When 43.7Al₂O₃–41.3SiO₂–15.1B₂O₃ glass (mol%) is calculated with r2SCAN+rVV10 (remark: a learned potential made the glass), the mean Born charge (Al) is 2.75 e, the mean Born charge (B) is 2.16 e, the mean Born charge (O) is -1.69 e and the mean Born charge (Si) is 3.17 e.
When 96.4ZrO₂–3.6La₂O₃ glass (mol%) is calculated with r2SCAN+rVV10 (remark: a learned potential made the glass), the mean Born charge (La) is 4.38 e, the mean Born charge (O) is -2.60 e and the mean Born charge (Zr) is 5.16 e.
When amorphous Zn46Mg28Hf21In5 oxide is calculated with r2SCAN+rVV10 (remark: a learned potential made the glass), the mean Born charge (Hf) is 4.69 e, the mean Born charge (In) is 3.12 e, the mean Born charge (Mg) is 2.05 e, the mean Born charge (O) is -2.14 e and the mean Born charge (Zn) is 2.05 e.
When amorphous Al40Mg31Si29 oxide is calculated with r2SCAN+rVV10 (remark: a learned potential made the glass), the mean Born charge (Al) is 2.71 e, the mean Born charge (Mg) is 2.05 e, the mean Born charge (O) is -1.75 e and the mean Born charge (Si) is 3.05 e.
When amorphous Hf75Nb25 oxide is calculated with r2SCAN+rVV10 (remark: a learned potential made the glass), the mean Born charge (Hf) is 5.11 e, the mean Born charge (Nb) is 5.80 e and the mean Born charge (O) is -2.49 e.
When Si₂₁Se₇₉ glass is calculated with r2SCAN+rVV10 (remark: a learned potential made the glass), the mean Born charge (Se) is -0.59 e and the mean Born charge (Si) is 2.22 e.
When 70.2ZnO–23.4SiO₂–6.4Ga₂O₃ glass (mol%) is calculated with r2SCAN+rVV10 (remark: a learned potential made the glass), the mean Born charge (Ga) is 2.83 e, the mean Born charge (O) is -1.89 e, the mean Born charge (Si) is 3.20 e and the mean Born charge (Zn) is 2.08 e.
When Si₂₆Ag₁₆S₅₈ glass is calculated with r2SCAN+rVV10 (remark: a learned potential made the glass), the mean Born charge (Ag) is 1.01 e, the mean Born charge (S) is -1.48 e and the mean Born charge (Si) is 2.70 e.
We ran r2SCAN+rVV10 on amorphous Hf73La21Ti6 oxide (remark: a learned potential made the glass) and found that its mean Born charge (Hf) is 4.91 e, its mean Born charge (La) is 4.33 e, its mean Born charge (O) is -2.51 e and its mean Born charge (Ti) is 4.53 e.
We ran r2SCAN+rVV10 on 47.2Ta₂O₅–15.4Bi₂O₃–26TiO₂–11.4HfO₂ glass (mol%) (remark: a learned potential made the glass) and found that its mean Born charge (Bi) is 4.61 e, its mean Born charge (Hf) is 5.28 e, its mean Born charge (O) is -2.56 e, its mean Born charge (Ta) is 6.20 e and its mean Born charge (Ti) is 4.91 e.
When Si₀.₈B₀.₂O₀.₄₃₈N₀.₉₇₅ glass is calculated with r2SCAN+rVV10 (remark: a learned potential made the glass), the mean Born charge (B) is 2.12 e, the mean Born charge (N) is -2.26 e, the mean Born charge (O) is -1.88 e and the mean Born charge (Si) is 3.27 e.
We ran r2SCAN+rVV10 on Ge₃₂P₁₂S₃₈Te₁₈ glass (remark: a learned potential made the glass) and found that its mean Born charge (Ge) is 2.29 e, its mean Born charge (P) is 0.45 e, its mean Born charge (S) is -1.71 e and its mean Born charge (Te) is -0.74 e.
When amorphous Ti61Ta28Nb6Ba5 oxide is calculated with r2SCAN+rVV10 (remark: a learned potential made the glass), the mean Born charge (Ba) is 3.00 e, the mean Born charge (Nb) is 6.48 e, the mean Born charge (O) is -2.57 e, the mean Born charge (Ta) is 6.37 e and the mean Born charge (Ti) is 5.14 e.
When Si₁₈Te₈₂ glass is calculated with r2SCAN+rVV10 (remark: a learned potential made the glass), the mean Born charge (Si) is 2.09 e and the mean Born charge (Te) is -0.46 e.
We ran r2SCAN+rVV10 on 83.3SnO₂–12.5SiO₂–4.2Al₂O₃ glass (mol%) (remark: a learned potential made the glass) and found that its mean Born charge (Al) is 3.02 e, its mean Born charge (O) is -2.01 e, its mean Born charge (Si) is 3.41 e and its mean Born charge (Sn) is 4.12 e.
We ran r2SCAN+rVV10 on 77.3SiO₂–15.3Li₂O–7.4Na₂O glass (mol%) (remark: a learned potential made the glass) and found that its mean Born charge (Li) is 1.02 e, its mean Born charge (Na) is 1.07 e, its mean Born charge (O) is -1.62 e and its mean Born charge (Si) is 3.10 e.